According to r2SCAN+rVV10, NaIn5Se5S3 [R3m] has an atomic volume of 25.5 Å3/atom. At the r2SCAN meta-GGA level, LiRuF6 [R-3] shows an atomic volume of 12.3 Å3/atom.